First-principles data

Calculations on Ba incorporated on the Sr sublattice in Bi2SrO4 in C2/m (substitution level 1/4) with r²SCAN+D3(BJ) yield a ΔE_sub of 0.27 eV.

With r2SCAN, we obtain for vanadium incorporated on the Ti sublattice in Ti2HfB4 in Immm (substitution level 1/10) a ΔE_sub of 0.21 eV.

Calculations on Rb incorporated on the Cs sublattice in PdCs2H2 in I4/mmm (substitution level 1/10) with r²SCAN+D3(BJ)+SOC (remark: doubtful: it includes the strain energy of another functional's geometry) yield a ΔE_sub of 0.07 eV.

Calculations on Nb substituting for Ti in TiMo3Si2C6 in P3m1 (1 in 4) with r²SCAN+SOC yield a ΔE_sub of 0.91 eV.

Calculations on Sn incorporated on the Sb sublattice (3-fold site) in Mg2Ra3Sb4 in C2/m (substitution level 1/16) with PBEsol yield a ΔE_sub of 1.39 eV.

Calculations on Ca incorporated on the Ag sublattice in orthorhombic silver aluminium oxide (substitution level 1/8) with r2SCAN yield a ΔE_sub of -4.63 eV.

With PET-OMat-S (machine-learned potential), we obtain for Al incorporated on the In sublattice (site 4 of 5) in GaIn7P6Sb2 in Cm (substitution level 1/14) a ΔE_sub of -0.53 eV.

Calculations on Ag substituting for In in Mg2Pd9In in P4/mmm (1 in 4) with rMS-RPBEl (remark: doubtful: it includes the strain energy of another functional's geometry) yield a ΔE_sub of 1.69 eV.

With r2SCAN, we obtain for Lu incorporated on the Y sublattice (next to 1 Sc, 8 Y and 4 Zn) in ZnScY2 in P4mm (substitution level 1/16) a ΔE_sub of 0.02 eV.

With r²SCAN+D4, we obtain for Se incorporated on the C sublattice in aluminium tetraoxycarbide in Cmc21 (substitution level 1/6) a ΔE_sub of 4.20 eV.

With r²SCAN+D4, we obtain for As incorporated on the S sublattice (next to 3 Cd and 1 Mg) in CdMgSSe in P3m1 (substitution level 1/8) (remark: doubtful: it includes the strain energy of another functional's geometry) a ΔE_sub of 2.89 eV.

Calculations on Cl incorporated on the S sublattice in LiKS in P63/mmc (substitution level 1/8) with PET-OMat-S+D3(BJ) (machine-learned potential) yield a ΔE_sub of 0.13 eV.